compound  space group  system  theory  remark  result
W2C  P-31m  Ga on W's site, rich limits set by the pure elements or spontaneous vacancies, ignoring other compounds  RPBE on r²SCAN geometries  not checked against measurements  defect formation energy of dissolved Ga, W-rich chemical potentials, bulk Ga reference 1.66 eV; defect formation energy of dissolved Ga, C-rich chemical potentials, bulk Ga reference 1.61 eV
amorphous Hf2Si2O5N2  -  one Ar atom, at one cell's lowest site, centred 2.4 Å from the nearest atom of the undisturbed glass, closest contact Ar to O 2.75 Å  r²SCAN on r²SCAN+rVV10 geometries  not checked against measurements; a learned potential made the glass; the energy may include a settling of the glass  ΔE_sol (free gas → dissolved state, negative if exothermic) 0.62 eV